r2SCAN meta-GGA predicts that rhombohedral V₂Pd₂N [R-3m, no. 166] has a bulk modulus of 196 GPa. r2SCAN+U gives tetragonal Ba₃V₂O₇ [I4/mmm, no. 139] a bulk modulus of 116 GPa. DFT (PBEsol) gives tetragonal CsMoO₃F [P-42₁m, no. 113] a bulk modulus of 43 GPa. r2SCAN+U gives trigonal Mg₂TiO₃ [P-3m1, no. 164] a bulk modulus of 164 GPa. DFT (PBEsol) gives rhombohedral SrSn₂ [R-3m, no. 166] a bulk modulus of 38 GPa. r2SCAN meta-GGA predicts that tetragonal Sc₃PdH₄ [P4/mmm, no. 123] has a bulk modulus of 107 GPa. r2SCAN+U predicts that rhombohedral NiMnCr₂O₆ [R3, no. 146] has a bulk modulus of 223 GPa. r2SCAN meta-GGA gives rhombohedral Al₃SiBC₄ [R3m, no. 160] a bulk modulus of 170 GPa. r2SCAN meta-GGA predicts that tetragonal Ta₅Mo₂C₅ [I4/mmm, no. 139] has a bulk modulus of 313 GPa. r2SCAN meta-GGA gives orthorhombic Sc₂BiTe [Pbcm, no. 57] a bulk modulus of 64 GPa. r2SCAN+U gives monoclinic Fe₂₁Ga₇O₄₀ [C2, no. 5] a bulk modulus of 184 GPa. r2SCAN+rVV10 predicts that tetragonal MgBe₈C₃N₂ [I-4m2, no. 119] has a bulk modulus of 189 GPa. r2SCAN meta-GGA predicts that tetragonal NiPt₂Cd [P4/mmm, no. 123] has a bulk modulus of 188 GPa. r2SCAN+U predicts that rhombohedral CrF₃ [R-3c, no. 167] has a bulk modulus of 28 GPa. r2SCAN meta-GGA gives half-Heusler MgCuSb a bulk modulus of 75 GPa. r2SCAN meta-GGA gives hexagonal ThSe₂ [P-62m, no. 189] a bulk modulus of 91 GPa.